Computed values

According to r²SCAN, the (112) surface plane of Ca5Au2Sb (space group I4/mcm, #140) has a surface energy per unit area of 0.7 J/m2.
According to r²SCAN, GaN (space group P42/mnm) has an elastic shear modulus of 94 GPa and a modulus of elasticity of 241 GPa. Experiment gives GaN (P63mc) a Young's modulus of 323 GPa (single crystal, 298 K). Experiment gives GaN (wurtzite, P63mc) a shear modulus of 121 GPa (single crystal, indentation).
According to r2SCAN+U, Ca6CoCr5O24 (space group I-4m2, #119) has a crystal density of 3.20 g/cc and an energy above the lowest-energy combination of other phases of 63 meV atom⁻¹.
According to r²SCAN, CsAgHfTe3 (space group Cmcm) has a magnetic moment of 0.0 μB per atom.
At the HSE06 level, M'-type GdTaO4 shows a calculated electronic band gap of 5.7 eV.
At the r2SCAN+rVV10 level, Hg3In2As4Se12 (space group P-42c, #112) shows a crystal density of 5.32 g/cc, an energy above the lowest-energy combination of other phases of 51 meV atom⁻¹ and a cohesive energy per atom of 2.73 eV/atom.
At the r2SCAN+rVV10 level, the (10-2) surface plane of CaYGaGeO6 (space group P21, #4) shows a surface energy per unit area of 1.8 J/m2.
At the r²SCAN level, the (100) surface plane of tetragonal zircon BiVO4 (space group I41/amd, #141) shows an energy of adsorption of H2O at a metal or metalloid ion site of -0.53 eV, an energy of adsorption of NH3 at a metal or metalloid ion site of -0.64 eV and an adsorption energy difference (H2O minus NH3) at a metal or metalloid cation site of 0.11 eV.
At the r²SCAN level, ZrPtAu (space group P-4m2, #115) shows a crystal density of 14.83 g/cc, an energy above the lowest-energy combination of other phases of 20 meV atom⁻¹, a cohesive energy per atom of 5.89 eV/atom and a total DOS at the Fermi energy of 0.31 per eV per atom.
At the r²SCAN level, CuVO3 (space group Pnma, #62) shows a bulk modulus B of 53 GPa.
According to GGA-PBEsol, Ti3Nb2Au3C4 (space group P63/mmc, #194) has an atomic volume of 13 Å³ per atom.
At the r²SCAN level, RuTeS (space group P213, #198) shows an electronic dielectric permittivity εel (r2SCAN meta-GGA) of 15.83.